Computed values

1. triclinic Zr24IrO47(100) surface in P1, triclinic: r2SCAN E_surf 1.52 J/m²